Calculated properties

We ran transition-state theory on HSE06-D3(BJ)//r2SCAN+rVV10 on the reaction [C4H12NSi]* + Ru(cymene)(chd) → [C4H12NSi]Ru(cymene)* + chd (Ru(cymene)(chd) = (1,3-cyclohexadiene)(p-cymene)ruthenium) at a full inhibitor layer of bis(dimethylamino)dimethylsilane (bound by SiMe2(NMe2)2 + H* → SiC4H12N* + C2H7N; 2.1 per nm²) on a-SiO2 with a surface OH coverage of 4.1 per nm² (at a gas pressure of 10 Pa, in a 1.45 nm² simulation cell) (remark: not checked against measurements; a spectator ligand has slipped on or left its metal; no saddle was found; one patch of a glass that a learned potential made; the products lie above the transition state; the slab has a lower form; with estimated vibrations) and found that its log10 of the net rate per site in s⁻¹ at 150 °C, ignoring competing reactions is -28.2, its log10 of the net rate per site in s⁻¹ at 250 °C, ignoring competing reactions is -22.5 and its log10 of the net rate per site in s⁻¹ at 350 °C, ignoring competing reactions is -18.7.

When the reaction Ru(EtCp)2 → C14H17Ru* + H* (by C-H scission; Ru(EtCp)2 = bis(ethylcyclopentadienyl)ruthenium) at a full inhibitor layer of benzoic acid (bound by PhCOOH → C7H5O2* + ½ H2; 1.9 per nm²) on bare ruthenium(0001) (at a gas pressure of 10 Pa, in a 1.57 nm² simulation cell) is calculated with transition-state theory on optB88-vdW//r2SCAN+rVV10 (remark: not checked against measurements; assumes that the H is carried off; the inhibitors move aside, over an unknown barrier; with estimated vibrations), the log10 of the net rate per site in s⁻¹ at 150 °C, ignoring competing reactions is -7.0, the log10 of the net rate per site in s⁻¹ at 250 °C, ignoring competing reactions is -6.0 and the log10 of the net rate per site in s⁻¹ at 350 °C, ignoring competing reactions is -5.2.